Task: estimate the DFT (r2SCAN) result for Ca4La2As3O2 [I4/mmm].
Answer: colour parameter L* 59, CIE a* -3, CIE b* -5 and chroma (C*ab) 6

Task: estimate the DFT (r2SCAN) result for CaTlH [P4/nmm].
Answer: colour parameter L* 81, CIE a* -1, CIE b* -2 and chroma (C*ab) 2